Calculations on O substituting for Co in an off-center position in cobalt disilicide (Fm-3m, #225) with r²SCAN (remark: not checked against measurements) yield a formation energy relative to the most stable O site in the extreme Co-rich limit, where a native defect has zero formation energy of 0.24 eV.